DFT results

Crystal & Method & Remark & Result \\
\hline
Cl adatom, S side, on free-standing monolayer Janus 2H-WSSe & r2SCAN+rVV10 & not checked against measurements & formation energy when neutral (from Cl2 gas) 0.45 eV \\
Ga_Mo defect in a free-standing 2H-MoSe$_{2}$ monolayer & HSE & not checked against measurements & formation energy when neutral (from solid Ga and bcc Mo) 4.14 eV \\
Te on S's site beside a vacancy of S across the layer in free-standing monolayer 2H-MoS2 & rev-vdW-DF2 & not checked against measurements & formation energy when neutral (from solid Te and α-S) 4.11 eV \\
pair of substitutional Cl atoms on adjacent top and bottom Se sites in freestanding monolayer 2H-WSe$_{2}$ & HSE & not checked against measurements & formation energy when neutral (from Cl2 gas and solid Se) 2.50 eV \\
As on Ga's site in free-standing monolayer GaSe & r2SCAN+rVV10 & not checked against measurements & formation energy when neutral (from solid As and solid Ga) 2.46 eV \\
Zn_S defect in a free-standing 2H-WS$_{2}$ monolayer & r2SCAN+rVV10 & a lower bound, as the guest's own compounds aren't counted; not checked against measurements & formation energy when neutral (W-rich, with Zn from hcp Zn) 2.91 eV; formation energy when neutral (S-rich, with Zn from hcp Zn) 4.18 eV \\
single I atom adsorbed on a suspended 2H-MoTe$_{2}$ monolayer & rev-vdW-DF2 & not checked against measurements & formation energy when neutral (from solid I) 0.54 eV \\